DFT results

Task: estimate the r2SCAN result for orthorhombic MnFe5B3 (space group Cmcm).
Answer: magnetic moment 1.6 μB per atom

Q: What does r2SCAN give for orthorhombic Na7VO6 (space group Pna21)?
A: The magnetic moment is 0.0 μB per atom.

Task: estimate the r2SCAN+U result for triclinic CoPd2HfO6 (space group P-1).
Answer: magnetic moment 0.0 μB per atom

Task: estimate the r2SCAN+U+rVV10 result for MoNBr2 (space group Ama2) (remark: the magnetic order is undecided).
Answer: magnetic moment 0.2 μB per atom